Calculated properties

| Formula | Space group | Case | Functional | Remark | Mean atomic volume [Å³/atom] |
|---|---|---|---|---|---|
| CoAl2 | Cmcm | - | r2SCAN+SOC | - | 12.6 |
| WMoSi2C4 | P3m1 | +2% uniaxial strain along [0001] | OFR2 | - | 11.6 |
| BaSrSbI | R3m | - | r2SCAN+SOC | - | 43.3 |
| trigonal Hf4ZrS9Te | P3m1, trigonal | - | rVV10 | - | 23.6 |
| monoclinic Pb4Se3S | Cm, monoclinic | - | DFT-PBEsol | doubtful | 35.6 |
| monoclinic CuBOSe | Cc, monoclinic | at p = 3 GPa | DFT-PBEsol | - | 12.2 |
| orthorhombic calcium scandium selenide (Ca2ScSe3) | Immm, orthorhombic | - | hybrid DFT (HSE06) | - | 23.7 |
| Cd5HgS6 | P1 | - | rVV10 | - | 23.0 |